Task: estimate the r2SCAN ΔSCF on r2SCAN+rVV10 geometries result for a Cl atom (bonded to Nb; Cl-Nb 2.26 Å) of intact adsorbed NbCl5 on α-cristobalite SiO2(101) with 4.9 single silanols per nm² (coverage 0.61 per nm²) (remark: not checked against measurements).
Answer: ΔBE(Cl 2p3/2) vs. Cl bonded to Nb at 2.27 Å in NbCl5(g) -0.81 eV, initial-state part of the Cl 2p3/2 shift (relative to Cl bonded to Nb in gaseous NbCl5, 2.27 Å from its heavy neighbour) -0.10 eV and final-state (screening) part of the Cl 2p3/2 shift (relative to Cl bonded to Nb in gaseous NbCl5, 2.27 Å from its heavy neighbour) -0.71 eV

Q: What does r2SCAN+rVV10 give for the reaction MoOCl4 → MoOCl3* + Cl* on amorphous Al2O3 surface with an OH density of 7.2 nm⁻² (lateral cell area: 1.11 nm²) (remark: not checked against measurements; one patch of a glass that a learned potential made; the slab has a lower form)?
A: The ΔE_rxn (separated reactants → adsorbed products) is -1.38 eV.

Q: What does optB88-vdW//rev-vdW-DF2 give for the reaction RuCp2(g) + 5 N2H4(g) → Ru(s) + 10 HCN(g) + 10 H2(g) (remark: this method missed its lab check, putting depositions too far uphill)?
A: The ΔEel for the reaction is 9.58 eV, the Gibbs reaction energy at 200 °C, all gases at 1 bar each is -2.86 eV, the Gibbs reaction energy at 300 °C, all gases at 1 bar each is -4.86 eV and the Gibbs reaction energy at 400 °C, all gases at 1 bar each is -6.90 eV.

Q: What does HSE06 on r2SCAN geometries give for a Ga atom (bonded to 5 O; 2.44 Å from the defect) at interstitial H (charge -1; as a hydroxyl; nearest metals Ga at 2.4 Å, In at 2.6 Å, Zn at 2.7 Å, In at 2.7 Å and In at 2.9 Å) in amorphous In-Ga-Zn-O (In:Ga:Zn = 3:1:2) (remark: such values missed their lab check; a learned potential made the glass; metals trap two of the electrons, and in HSE06 such forms are almost never as stable as charge +1; includes a lasting rearrangement of the glass)?
A: The ⁷¹Ga quadrupole coupling C_Q (eQV_zz/h) is -32.7 MHz.

Q: What does r2SCAN+rVV10 give for an unsupported 6-cation-layer (010) slab cleaved from ferroelectric o-HfO2 (Pca21) (polarization along c, HF adsorbed on both sides, 2 per side per 26 Å² surface cell) (remark: not checked against measurements)?
A: The γ_surf (mean of both faces, relative to the crystal and free HF at 0 K) is -0.81 J/m^2, the ΔE vs. bulk m-phase (P21/c) and free HF at 0 K is -177.7 meV per cation, the parent-crystal ΔE vs. bulk monoclinic (P21/c) is 44.8 meV per cation and the total-energy change on adsorption per HF added to the pristine slab (negative if stabilizing) is -2.581 eV.

Q: What does LAK on r2SCAN geometries give for an O atom (bonded to 1 In, 1 Ga and 2 Zn; 2.94 Å from the defect) at an O vacancy holding one H (charge +1; as H on metal; the missing O was bonded to 1 In, 1 Ga and 1 Zn; nearest metals Ga at 1.8 Å, In at 2.1 Å, Zn at 2.4 Å, In at 3.2 Å and Zn at 3.3 Å) in amorphous In-Ga-Zn oxide (In:Ga:Zn = 4:2:3) (remark: such values missed their lab check; a learned potential made the glass; the sign means little, as η is near 1)?
A: The C_Q (e²qQ/h) of ¹⁷O is 2.36 MHz.

Task: estimate the r2SCAN ΔSCF result for a Zn atom (neighbours O at 1.90, 1.93 and 2.08 Å; H at 1.68 Å; nearest metal Ga at 3.05 Å; 1.68 Å from the defect) at an O vacancy holding one H (charge -1; as H on metal; the missing O was bonded to 2 Ga and 2 Zn; nearest metals Ga at 1.3 Å, Zn at 1.8 Å, Zn at 2.0 Å, Zn at 3.1 Å and Ga at 3.6 Å) in amorphous In-Ga-Zn-O (In:Ga:Zn = 1:3:6) (remark: not checked against measurements; a learned potential made the glass; metals trap two of the electrons, and in HSE06 such forms are almost never as stable as charge +1; includes a lasting rearrangement of the glass; without the cell's charged background, about 0.2 eV higher per unit of positive charge).
Answer: zinc 2p core-level binding energy minus its mean value in the film without defects -0.31 eV

Task: estimate the HSE06 on r2SCAN+rVV10 geometries result for polar orthorhombic HfO2 (space group Pca2_1) with compensating V_O on 1.56% of O sites and Al on 6.25% of cation sites, the dopants filling adjacent cation planes normal to the b axis in turn (stress-free Hf30Al2O63 supercell, lowest-barrier unconstrained polarization reversal pathway found in 32 f.u.).
Answer: calculated band gap (at the transition state) 5.87 eV